[r²SCAN] Sc₆Y₂SbAs₇ [Imm2]: energy of mixing ΔE_mix (reference states: YSc₃Sb₄ and YSc₃As₄, both in space group Cmmm) = 22.97 meV per atom
[r²SCAN] Sc₆Y₂Sb₃As₅ [Imm2]: energy of mixing ΔE_mix (reference states: YSc₃Sb₄ and YSc₃As₄, both in space group Cmmm) = 62.08 meV per atom